Simulation summary

DFT-PBEsol gives a film, in (100) orientation, of Ba<sub>2</sub>CdB<sub>2</sub>O<sub>6</sub> (about 8 Å thick, with strontium in place of the outermost barium) an electron affinity of 2.15 eV.
SCAN gives a vanadium substitutional on Si (next to 1 C) in Si<sub>5</sub>CGe<sub>4</sub> (I-4) (substituted fraction x = 1/15) a net spin moment of the cell of 1 μB and a largest spin moment on one atom of 1.258 μB.
r2SCAN+SOC predicts that the point defect Pb<sub>Al</sub> in ordered Mg<sub>3</sub>Ga<sub>0.5</sub>Al<sub>0.5</sub> (P4/mmm) (substituted fraction x = 1/4) has a substitution energy of -0.41 eV.
MS-PBEl predicts that the point defect Ag<sub>Ti</sub> in HfGa2-type TiAl<sub>2</sub> (substituted fraction x = 1/8) (remark: doubtful: it includes the strain energy of another functional's geometry) has a substitution energy of 1.34 eV.
DFT-r2SCAN gives a vanadium substitutional on Hf in ordered Hf<sub>0.5</sub>Ti<sub>0.5</sub>NiGe<sub>2</sub> (P4mm) (substituted fraction x = 1/4) a density of states within about 0.4 eV of the Fermi level of 0.660 states/eV per atom.
DFT-r2SCAN gives the point defect P<sub>O</sub> (next to 1 Al) in Ca<sub>3</sub>Al<sub>2</sub>O<sub>6</sub> (I4/mmm) (substituted fraction x = 1/30) a substitution energy of 7.60 eV.
DFT-PBEsol predicts that V<sub>2</sub>MnSn<sub>3</sub>Si<sub>3</sub> (C2) has a density of states within about 0.4 eV of the Fermi level of 0.513 states/eV per atom, a spin polarisation near the Fermi level of -19.58 % and a largest spin moment on one atom of 1.398 μB.
r2SCAN+D3(BJ)-ATM predicts that Pt5Cu4 (I4/mmm) has a formation energy of -0.11 eV per atom.
DFT-PBEsol predicts that Ta<sub>5</sub>Mo<sub>3</sub>(110) (P4/mmm) (d<sub>slab</sub> = 6.8 Å) has a surface energy of 2.92 J/m².
DFT-HSE06 gives a neutral Ag vacancy (site 1 of 2) in Ag2SnSbTe4 (P2/m) (32-atom cell) a density of states within about 0.4 eV of the Fermi level of 0.259 states/eV per atom.
r2SCAN+D3(BJ) predicts that a sheet of SiTe (Cmc21) (1 layer) has an electron affinity of 3.85 eV.
rev-vdW-DF2 predicts that a film, in (11-20) orientation, of YScAu<sub>2</sub>Ga<sub>2</sub> (film thickness ~9 Å) has a calculated band gap of 0.00 eV.
DFT-PBEsol gives the point defect Mn<sub>Cr</sub> in A15 Cr<sub>3</sub>Si (substituted fraction x = 1/24) a substitution energy of 0.01 eV.
GAM gives a neutral Co-on-Cl antisite (site 1 of 2) in Sc7CoCl12 (R-3) (40-atom cell, from the pure elements) (remark: doubtful: it includes the strain energy of another functional's geometry) a formation energy of 5.61 eV.
PET-OMat-S (machine-learned potential) gives Cu<sub>8</sub>Ni<sub>4</sub>In<sub>3</sub>Sn (I4mm) a volume of 13.8 Å³ per atom.
DFT-PBEsol predicts that a film, in (110) orientation, of MgAuSb (about 11 Å thick, orientation given in the ordered crystal's axes, with cadmium in place of the outermost magnesium) has a density of states within about 0.2 eV of the Fermi level of 0.246 states/eV per atom.
HISS+SOC gives ordered CdS<sub>0.75</sub>Te<sub>0.25</sub>(11-20) (R3m) (d<sub>slab</sub> = 6.3 Å) an ionization energy of 6.25 eV.
DFT-r2SCAN predicts that the point defect Vac<sub>Sb</sub>[0] in BaMg<sub>2</sub>Sb<sub>2</sub> (I4/mmm) (supercell size: 45 atoms) (remark: doubtful) has a net spin moment of the cell of 0.202 μB and a largest spin moment on one atom of 0.012 μB.
DFT-PBEsol predicts that the point defect Nb<sub>Ti</sub>[0] in TiNb<sub>5</sub>Al<sub>2</sub>C<sub>4</sub> (P-3m1) (supercell size: 48 atoms) has a density of states within about 0.4 eV of the Fermi level of 0.287 states/eV per atom.
DFT-r2SCAN gives Ca4Cu3Al (Pmm2) a lattice constant a of 4.200 Å, a lattice constant b of 4.341 Å and a lattice constant c of 10.90 Å.
DFT-r2SCAN gives La<sub>3</sub>Ni<sub>2</sub>IrZn<sub>3</sub> (P-6) a formation energy of -0.48 eV per atom.
DFT-PBEsol predicts that the point defect Hg<sub>Al</sub> (site 6 of 6) in CoCu<sub>3</sub>Al<sub>6</sub> (P3m1) (substituted fraction x = 1/18) has a density of states within about 0.4 eV of the Fermi level of 0.217 states/eV per atom.
DFT-PBEsol predicts that CsCl-type AlY has a density of states within about 0.2 eV of the Fermi level of 0.355 states/eV per atom and a mean Fermi velocity of 5.431 10⁵ m/s.
r2SCAN+rVV10 predicts that a neutral O vacancy (site 3 of 3) in La6CO5 (C2/m) (36-atom cell, from the pure elements) (remark: doubtful: it includes the strain energy of another functional's geometry) has a formation energy of 6.97 eV.
vdW-DF gives the point defect W<sub>Mo</sub> in Nb<sub>2</sub>MoSi<sub>2</sub> (P4/mbm) (substituted fraction x = 1/6) (remark: doubtful: it includes the strain energy of another functional's geometry) a substitution energy of 0.27 eV.
DFT (LDA) predicts that the point defect Sb<sub>Pb</sub> (site 1 of 2) in ordered K<sub>0.5</sub>Na<sub>0.5</sub>PbBr<sub>3</sub> (R3) (substituted fraction x = 1/6) has a net spin moment of the cell of 1 μB and a largest spin moment on one atom of 0.660 μB.
DFT-PBEsol predicts that the point defect Vac<sub>Ra</sub>[0] in Ra<sub>2</sub>MnF<sub>6</sub> (P-3m1) (supercell size: 27 atoms) has a net spin moment of the cell of 13 μB.
DFT-r2SCAN gives a neutral As vacancy (site 1 of 2) in Ga4As3Sb (I-42m) (32-atom cell) a calculated gap between filled and empty levels of 0.000 eV.
PBEsol+DMFT predicts that Co<sub>4</sub>Cu (R-3m) has a largest lasting moment of a d shell in the paramagnet of 0.710 μB, a largest instantaneous moment of a d shell of 1.587 μB and a mass enhancement of the quasiparticles of 2.086.
DFT (LDA) predicts that the point defect Ru<sub>Ir</sub> (site 1 of 2) in Sc<sub>4</sub>Ir<sub>3</sub>Ni (I4/mmm) (substituted fraction x = 1/12) (remark: doubtful: it includes the strain energy of another functional's geometry) has a substitution energy of 0.83 eV.
DFT-r2SCAN predicts that KScTe4 (P4/nbm) has a shear modulus (Hill average) of 18.39 GPa, a Young's modulus (Hill average) of 46.06 GPa, an elastic constant C11 of 67.91 GPa, an elastic constant C12 of 47.63 GPa, an elastic constant C13 of 9.88 GPa and an elastic constant C33 of 38.40 GPa.
DFT-HSE06 predicts that ordered Sr<sub>1.5</sub>Ca<sub>0.5</sub>CuSb (P-4m2) has a formation energy of -0.63 eV per atom.